First-principles data

Sr5Tl3 (Fmmm, orthorhombic), neutral Sr vacancy (site 1 of 3), 32-atom host supercell by r2SCAN meta-GGA => mean outward relaxation of the nearest neighbours around the defect 0.137 Å, maximum atomic displacement in the host lattice 0.227 Å